Calculations on the recoil ejection of WF from the surface of tungsten (110) (clean starting surface, added fluorine coverage 3.5 nm⁻²) (kick along the outward normal to the group WF as a whole with ligands that it shared with its neighbours, which has 10 W-W and 1 F-W bonds to the surface and whose W lies 1.57 Å below the highest atom, 0.85 nm² cell at 0 K) with r²SCAN (remark: this method missed its lab check on differences between elements' cohesive energies) yield a frozen-geometry removal energy E_rem of neutral WF of 10.57 eV.
With r²SCAN, we obtain for the Nb_i defect in IrSi in #62 (remark: not checked against measurements; it pushes an atom of Ir off its site) a heat of solution of Nb from bulk niobium of 2.14 eV.
With HSE, we obtain for an O vacancy near the interfaces of HfO2 over SiO2 on Si(110) (0.4 Å into the amorphous SiO2 from interface 3, the second interface of SiO2 with HfO2, total charge 0, reaction: Si-Si + H2 → Si-H + H-Si) (remark: one path at one site in one model; the reactants have a lower arrangement; not checked against measurements) a ΔE‡ (forward) of 2.28 eV and an energy of reaction (final minus initial state) of -0.25 eV.
With r2SCAN+rVV10, we obtain for a surface O atom (bonded to H and Ga, and to Zn of the adsorbate; 0.2 Å below the adsorbate-free surface's top heavy atom; one of 2 alike) beside the adsorbed product of the step O-H* + O-ZnEt* → (O)2Zn* + C2H6 (earlier: ZnEt2 binds at O-H and loses Et as C2H6) on hydroxylated (010) face of beta-Ga2O3 bearing 5.8 terminal and 5.8 bridging OH groups per square nanometer (adsorbed at a surface density of 0.73 × 10¹⁴ per cm²) (remark: the product may have lower forms) a bond length d(O-H) of 0.96 angstrom, a bond length d(O-Ga) of 1.96 angstrom and a distance from surface O to the bonded Zn atom of the adsorbate of 1.91 angstrom.